crystal; space group; system; theory; remark; result
Na2BiInSe4; P2/m; neutral Na vacancy (site 2 of 2), 32-atom cell, from the pure elements; SevenNet-0 (machine-learned potential); -; energy of formation 2.04 eV
fluorite-type CoSi2; Fm-3m; Sb substituting for Co, 1 in 8; HSE03; -; density of states within about 0.4 eV of the Fermi energy 0.173 states/eV per atom
La4Au2Ag3; P-3m1; neutral Ag vacancy (11-fold site), 36-atom cell, from the pure elements; DFT (r2SCAN); doubtful: it includes the strain energy of another functional's geometry; energy of formation 0.51 eV
orthorhombic ZnBaOS(1 0 0) surface; Pca2₁; 15.6 Å slab; DFT (r2SCAN); -; E_vac − E_VBM 4.41 eV